{"formula": "interstitial H near the interface of SiO2 on the polar faces of 4H-SiC", "case": "1.6 Å into the amorphous SiO2 from interface 1, the Si face, (0001), of 4H-SiC against SiO2, bonded to 1 O at charge +1, bonded to 1 Si at charge -1", "xc": "TASK", "remark": "one site in one model; its depth differs with its charge; the same calculation in HSE06 missed its lab check", "+1/-1 trap level above the valence band edge of 4H-SiC [eV]": 2.03}